Simulation summary

A15 Nb3Pt [Pm-3n], (100) surface, ending in half a plane of Nb over Nb2Pt | r2SCAN | surface energy 2.51 J/m2
SrCa2V2O8 [R-3], (01-12) surface, ending in O over Ca | r2SCAN | filled surface states above valence top 0.57 eV | tensile surface stress averaged over directions 0.6 N/m
δ′-SrSiO3 [P2_1/c], (100) facet, outermost layer O, subsurface O and Si | r2SCAN | surface energy 0.85 J/m2
hexagonal WO3 [P6/mmm] | r2SCAN | cohesive energy with spin-orbit coupling 6.28 eV/atom [observed: WO3 (P21/c): cohesive energy 2439.8 kJ/mol (atomisation enthalpy at 298 K)]
NiRhSe4 [P2/m] | r2SCAN+rVV10 | exfoliation energy 40.9 meV/Å² | exfoliation energy 154 meV/atom | layer states at Fermi level 0.57 per eV per atom | layer work function 5.60 eV | layer thickness between outermost nuclei 2.77 Å
orthorhombic LiCl·H2O [Cmcm], hydrogen vacancy, under the most favorable growth conditions for the defect | r2SCAN with HSE06 band edges | formation energy with Fermi level at valence band top (charge +1) 0.23 eV | formation energy with Fermi level at valence band top (charge 0) 1.92 eV | formation energy with Fermi level at valence band top (charge -1) 3.72 eV
cubic Mg3ZnS4 [P-43m], zinc antisite on the magnesium site, under the most favorable growth conditions for the defect | r2SCAN with HSE06 band edges | formation energy with Fermi level in mid gap 0.00 eV
K2InCl5·H2O [Pnma], (100) surface, ending in Cl over O | r2SCAN | surface energy 0.27 J/m2